Crystal	Symmetry	Case	Theory	Result
MgVO$_{2}$	C2/m, #12	-	PBEsol+DMFT	calculated bandgap energy 2.30 eV
Ti$_{2}$NiZn$_{5}$	I4/mmm, #139	biaxially strained by +0.5% in the (110) plane	r²SCAN+rVV10	DOS within ~0.2 eV of E$_{F}$ 0.649 states/eV per atom; energy difference ΔE with respect to the unstrained lattice 0.263 meV atom⁻¹; ⟨σ$_{∥}$⟩ (tension positive) 0.573 GPa
calcium thioaluminate (CaAl$_{2}$S$_{4}$)	I422, #97	-	MACE-MPA-0 (machine-learned potential)	elastic constant C$_{44}$ 25.65 GPa; ν$_{H}$ 0.313
ordered Nb$_{0.375}$Ta$_{0.625}$	P4/mmm, #123	same cell size and shape as V$_{3}$Ta$_{5}$	PBEsol	reflectivity R(λ = 589 nm) 56.89 %; n(589 nm) 2.478; n(193 nm) 1.451; optical extinction coefficient at a wavelength of 193 nm 3.633